Simulation summary

DFT (r2SCAN) run on CaZrO [#156] (remark: the magnetic order is undecided) finished: magnetic moment = 0.02 μB per atom
r2SCAN+rVV10 run on NaGaSe₂ [#140] finished: magnetic moment = 0.00 μB per atom
the RPA on formation and cohesion (on r2SCAN's orbitals) run on RaTe3 [P-421m] finished: formation energy by the RPA = -1.05 eV per atom, cohesive energy by the RPA = 3.06 eV per atom
r2SCAN+rVV10 run on Ta₂Te₅ [#11] finished: density = 8.65 g/cm³, energy above competing phases = 45 meV/atom, cohesive energy = 4.51 eV/atom, states at Fermi level = 0.51 per eV per atom
DFT (r2SCAN) run on (101̄0) beta-niobium hemicarbide surface [#162] finished: work function = 3.28 eV
hybrid DFT (HSE06) run on SrCa₂In₂N₄ [#11] finished: calculated band gap = 0.00 eV
the RPA on the volume (on PBEsol's orbitals) run on KNaMo₂O₆ [#123] finished: volume by the RPA = 11.90 Å³ per atom
DFT (r2SCAN) run on (101̄4) ZrTiVMn₃ surface [#160] finished: surface energy = 2.14 J/m²
DFT (r2SCAN) run on ScMoO2 [P-3] finished: magnetic moment = 0.00 μB per atom
r2SCAN+rVV10 run on Fe₇Ge [#225] finished: formation energy = 0.02 eV per atom
DFT (r2SCAN) run on (100) NaMn₂NS surface [#99] finished: surface energy = 0.83 J/m²
DFT (r2SCAN) run on Sr₃RuSb₃ [#156] finished: magnetic moment = 0.00 μB per atom
r2SCAN+rVV10 run on SrC₃ [#12] finished: density = 3.36 g/cm³, energy above competing phases = -9 meV/atom, cohesive energy = 6.41 eV/atom, states at Fermi level = 0.13 per eV per atom
r2SCAN+rVV10 run on MgWMo2Se6 [P-1] finished: formation energy = -0.75 eV per atom
DFT (r2SCAN) run on YZn₂MoO₆ [#142] finished: formation energy = -2.31 eV per atom
DFT (r2SCAN) run on CrNiSi2 [Pbam] finished: formation energy = -0.28 eV per atom